First-principles data

When Ni2AlSi (Fm-3m) is calculated with anisotropic Eliashberg theory in r2SCAN, the anisotropic Migdal–Eliashberg critical temperature Tc calculated with r²SCAN is 0.5 K. We ran anisotropic Eliashberg theory in r2SCAN on Zr2Mo2GeC3 (P63/mmc) and found that its anisotropic Migdal–Eliashberg critical temperature Tc calculated with r²SCAN is 26.9 K. We ran anisotropic Eliashberg theory in r2SCAN on Zr5N4 (I4/m) and found that its anisotropic Migdal–Eliashberg critical temperature Tc calculated with r²SCAN is 13.4 K. When Sc5MoTcC7 (Amm2) is calculated with anisotropic Eliashberg theory in r2SCAN, the anisotropic Migdal–Eliashberg critical temperature Tc calculated with r²SCAN is 0.0 K.